* (110) AuGaTe3 surface [P-1], 13.3 Å thick film: r2SCAN meta-GGA E_vac − EF 5.22 eV
* EuPdP [P63/mmc], (11-20) surface, 4.1 Å film: GGA-PBEsol E_vac − EF 3.70 eV
* (110) Ta5W4Mo surface [P4/mmm], 9.1 Å thick film: GGA-PBEsol E_vac − EF 4.81 eV
* (110) Sc2NbZn surface [P4/mmm], 4.3 Å thick film: rVV10 E_vac − EF 3.81 eV
* (010) Y6C2N surface [C2/m], 7.1 Å thick film: r²SCAN+SOC E_vac − EF 2.92 eV
* LaScGa2 [Fm-3m], (110) surface, 10.0 Å film: r2SCAN meta-GGA E_vac − EF 3.30 eV
* Ta2CS2, V substituting for Ta in a sheet, 1 in 14: GGA-PBEsol (remark: doubtful) E_vac − EF 5.42 eV
* (110) ScIrCoGa surface [F-43m], 8.6 Å thick film: r2SCAN meta-GGA (remark: doubtful: the cells may be in different spin or electronic states, so their differences needn't come from the stated change) E_vac − EF 4.22 eV
* (10-10) Nb2CuAl3 surface [P63/mmc], 4.4 Å thick film: r2SCAN meta-GGA (remark: doubtful: the k-mesh, or the interpolation on it, may be too coarse) E_vac − EF 4.24 eV
* (11-20) BaZn2Al surface [R3m], 6.5 Å thick film: r2SCAN meta-GGA E_vac − EF 3.15 eV
* CaPdBi, (110) film, about 7 Å thick: GGA-PBEsol E_vac − EF 3.66 eV
* (010) YPt2In surface [P21/m], 8.7 Å thick film: r²SCAN+SOC E_vac − EF 4.13 eV
* (001) Ag2Cu3Al2 surface [C2/m], 13.8 Å thick film: GGA-PBEsol E_vac − EF 4.38 eV
* (11-20) MgYAu4Zn2 surface [R-3m], 6.7 Å thick film: GGA-PBEsol E_vac − EF 4.19 eV
* CaGa2Al [Pnma], (001) surface, 16.7 Å film: r2SCAN meta-GGA E_vac − EF 3.78 eV
* (001) TaPd3 surface [Pmmn], 14.5 Å thick film: optB88-vdW E_vac − EF 4.85 eV
* LaYInGa, slab cut parallel to the (110) plane, approximately 8 Å thick, with Pb on the outermost In sites: rev-vdW-DF2 E_vac − EF 3.81 eV
* (001) NiCu2Sn4 surface [C2/m], 10.3 Å thick film: DFT-LDA E_vac − EF 4.60 eV
* (110) Zr4Al surface [I4/m], 14.9 Å thick film: r2SCAN meta-GGA E_vac − EF 3.35 eV
* Sc3Ru2Ir [P4/mmm], (110) surface, 6.7 Å film: r2SCAN meta-GGA E_vac − EF 4.26 eV
* CaHgSn, slab cut parallel to the (10-10) plane, ≈8-Å-thick layer: PBEsol+D3(BJ) E_vac − EF 4.16 eV
* (100) TaFeSi surface [Pnma], 6.1 Å thick film: PBEsol+SOC (remark: doubtful: the result may owe much to the strain of another method's geometry) E_vac − EF 4.88 eV
* PdAuIn2, slab cut parallel to the (110) plane, approximately 12 Å thick, with Cu on the outermost In sites: GGA-PBEsol E_vac − EF 4.87 eV
* (100) YScSb2 surface [Pmmn], 8.4 Å thick film: r2SCAN meta-GGA E_vac − EF 4.08 eV